a near-interface O vacancy with incorporated H in the Si4O5N2/Si(001) stack (0.6 Å into the amorphous Si4O5N2 from interface 1) was studied in HISS (remark: one site in one model; not checked against measurements), where its H binding energy at fixed charge state q = +1 (free-atom reference, positive = bound) equals 4.14 eV, its H binding energy at fixed charge state q = 0 (free-atom reference, positive = bound) equals 3.30 eV, its H binding energy at fixed charge state q = -1 (free-atom reference, positive = bound) equals 4.17 eV, its E_bind (isolated H atom reference, EF = E_VBM(Si), > 0 if bound) equals 3.80 eV, its H binding energy with respect to the isolated atom, Fermi energy at the centre of the Si band gap (positive if binding is favourable) equals 3.30 eV and its binding energy Eb with respect to a free H atom (EF at the Si CBM, Eb > 0 if bound) equals 3.80 eV.